Calculated properties

According to DFT-LDA, hexagonal Au2BaSi (space group P6_3/mmc) (remark: doubtful: it includes the strain energy of another functional's geometry) has an E_form of -0.5 eV atom⁻¹.
At the DFT-LDA level, tetragonal SiV2 (space group I4/mmm) (remark: doubtful: it includes the strain energy of another functional's geometry) shows an E_form of -0.5 eV atom⁻¹.